First-principles data

With PBEsol, we obtain for PbFeBa2F6 [P4/mmm, tetragonal] a volume of 19.0 Å^3/atom.
Calculations on SnIn2MgN4 [I-42m, tetragonal] (at the lattice parameters of MgIn2GeN4) with HSE06 yield a theoretical minimum vertical band gap of 1.731 eV.